Computed values

r²SCAN molecular dynamics gives the recoil ejection of As from the surface of bare In0.5Ga0.5As(110) (kick 25° from the outward normal at a random open azimuth to the As atom, which has 2 As-In and 1 As-Ga bonds to the surface and is outermost, 1.46 nm² cell at 0 K) (remark: not checked against measurements) an outward kinetic energy of the emitted arsenic atom far from the surface, estimated for a recoil of 7.719 eV of 0.24 eV and an outward kinetic energy of the emitted arsenic atom far from the surface, estimated for a recoil of 7.88 eV of 0.54 eV.